Computed values

r²SCAN with half a core hole run on gallium zinc oxide (amorphous, 2 Ga per 1 Zn), O atom (neighbours Ga at 1.89 Å (which has 4 O), Zn at 1.91 Å (3 O), Ga at 2.03 Å (3 O); 2.69 Å from the defect) at an O vacancy (charge 0; the missing O was bonded to 2 Ga and 1 Zn; nearest metals Ga at 1.5 Å, Ga at 1.7 Å, Zn at 2.6 Å, Zn at 3.2 Å and Ga at 3.6 Å), 1 eV broadening, energies calibrated against the measured ZnO peak (remark: such values missed their lab check; a learned potential made the glass) finished: onset of the O K-edge absorption (where the cross-section reaches 0.25 Mb) = 532.06 eV, centroid of the O K-edge absorption (over 528 to 548 eV) = 538.64 eV, peak energy of the O K-edge absorption (1st of 3 peaks) = 533.5 eV, peak energy of the O K-edge absorption (2nd of 3 peaks) = 537.6 eV, peak energy of the O K-edge absorption (3rd of 3 peaks) = 541.9 eV